Calculated properties

When delafossite AlAuO2 (R-3m, No. 166) (starting from the C2/m structure) is calculated with AM05 (remark: doubtful: it includes the strain energy of another functional's geometry), the E_form is -1.9 eV/atom.